Simulation summary

GGA-PBEsol predicts that Ga3BN2P2 (P3m1) (at 12 GPa) has a density of states within about 0.2 eV of the Fermi level of 0.203 states/eV per atom.
r²SCAN predicts that Sr₂NiAuAl₄ (No. 38) has a density of states within about 0.2 eV of the Fermi level of 0.435 states/eV per atom.
GGA-PBEsol predicts that VPtSSe₃ (No. 156) (in the unit cell of TaPtSSe₃) has a density of states within about 0.2 eV of the Fermi level of 0.452 states/eV per atom, a spin polarisation near the Fermi level of 68.31 % and a largest spin moment on one atom of 1.556 μB.
revTPSS gives FeRhPdGa (No. 216) a density of states within about 0.2 eV of the Fermi level of 0.852 states/eV per atom, a mean Fermi velocity of 2.479 10⁵ m/s, a spin polarisation near the Fermi level of -59.36 % and a largest spin moment on one atom of 3.061 μB.
r²SCAN predicts that Sn₄Ge₃Si₃ (No. 44) has a density of states within about 0.2 eV of the Fermi level of 0.029 states/eV per atom.
HSE gives C15 ScAl2 (Fd-3m) a density of states within about 0.2 eV of the Fermi level of 0.469 states/eV per atom.
HSE predicts that Y₃PdNiCuAl₃ (No. 174) has a density of states within about 0.2 eV of the Fermi level of 0.579 states/eV per atom.
r²SCAN+SOC predicts that MnBi2O6 (P-31m) (on the lattice of MgBi2O6) has a density of states within about 0.2 eV of the Fermi level of 0.340 states/eV per atom, a largest spin moment on one atom of 2.983 μB and a largest orbital moment on one atom, in size of 0.019 μB.